Computed values

Be3MgS2Te2 in R3m, #160 by vdW-DF-cx → hole effective mass (harmonic mean over directions) 0.383 mₑ
ordered Ge0.5Si0.5C in P-4m2, #115, biaxial ε∥ = -0.75%, (001) plane by DFT (LDA) → hole effective mass (harmonic mean over directions) 0.426 mₑ, elastic strain energy 1.681 meV atom⁻¹, average in-plane normal stress (+ tensile, − compressive) -3.104 GPa
CsPbBr2Cl in P4/mmm, #123, +1.6% equibiaxial strain in (100), other strain components zero by WC → hole effective mass (harmonic mean over directions) 0.166 mₑ, elastic strain energy 3.868 meV atom⁻¹, average in-plane normal stress (+ tensile, − compressive) 0.937 GPa
Ga2AlAs3 in Imm2, #44, under uniaxial strain of +1.6% in the [010] direction by LDA (VWN) → hole effective mass (harmonic mean over directions) 0.071 mₑ
Mg3PbF8 in Cmmm, #65 by PBE+D3 (remark: doubtful) → hole effective mass (harmonic mean over directions) 1.768 mₑ
BaSnZr2O6 in Amm2 by DFT-PBE → hole effective mass (harmonic mean over directions) 3.247 mₑ
BaSr2Ti3O9 in P-3m1, #164, biaxial ε∥ = -0.5%, (0001) plane by DFT (r2SCAN) (remark: doubtful) → hole effective mass (harmonic mean over directions) 1.160 mₑ
zinc silicon nitride (ZnSiN2) in P3m1, #156 by WC → hole effective mass (harmonic mean over directions) 0.612 mₑ
AgZn2InSe4 in I-42m, at 0.5 GPa by DFT-PBEsol → hole effective mass (harmonic mean over directions) 0.108 mₑ
In6P5As in C222, #21, biaxial ε∥ = -2.4%, (001) plane by r²SCAN+D3(BJ) → hole effective mass (harmonic mean over directions) 0.151 mₑ
ordered Cd0.5Zn0.5Te in R3m, #160, biaxial ε∥ = -1%, (0001) plane by PBE+rVV10L → hole effective mass (harmonic mean over directions) 0.147 mₑ
CSiO4 in F-43m by DFT-PBE (remark: doubtful) → hole effective mass (harmonic mean over directions) 1.458 mₑ
YInGa2O6 in Cm, +2.4% uniaxial strain along [100] by DFT-PBE (remark: doubtful) → hole effective mass (harmonic mean over directions) 1.583 mₑ
ScLuAl2S6 in P21/c, #14 by DFT (r2SCAN) → hole effective mass (harmonic mean over directions) 0.694 mₑ
NaH6SeO6F in R3, #146 by DFT-PBE → hole effective mass (harmonic mean over directions) 5.657 mₑ
Ga2PAs in P3m1, on the lattice of Al2PAs by DFT-PBE → hole effective mass (harmonic mean over directions) 0.143 mₑ
hafnium germanate (HfGeO4) in Cmmm, #65 by DFT-PBEsol → hole effective mass (harmonic mean over directions) 1.682 mₑ, modulus of rigidity (Hill average) 110.8 GPa, VRH-averaged elastic modulus E 284.6 GPa, VRH Poisson's ratio 0.284, longitudinal sound velocity vl (polycrystalline) 6.812 km s⁻¹
Sc2I3Br3 in R3 by vdW-DF-cx → hole effective mass (harmonic mean over directions) 0.642 mₑ
MgCd3Zn3Se7 in R3m, +4.5% biaxial strain in the (0001) plane, other dimensions held by DFT (LDA) → hole effective mass (harmonic mean over directions) 0.220 mₑ, elastic strain energy 39.59 meV atom⁻¹, average in-plane normal stress (+ tensile, − compressive) 5.119 GPa
In4Ga3BN8 in Pm by DFT-PBE → hole effective mass (harmonic mean over directions) 0.149 mₑ
yttrium oxide (Y2O3) in R-3c, #167 by DFT-PBEsol (remark: doubtful) → hole effective mass (harmonic mean over directions) 1.758 mₑ
ordered WSe1.25Te0.75 in Cm, #8 by PBE+D3(BJ) (remark: doubtful) → hole effective mass (harmonic mean over directions) 1.125 mₑ
phosphorus triiodide (PI3) in R-3, #148, under 4 GPa by GLLB-SC → hole effective mass (harmonic mean over directions) 0.738 mₑ
CsNaPb2I6 in P4/mmm, #123 by DFT (LDA) → hole effective mass (harmonic mean over directions) 0.119 mₑ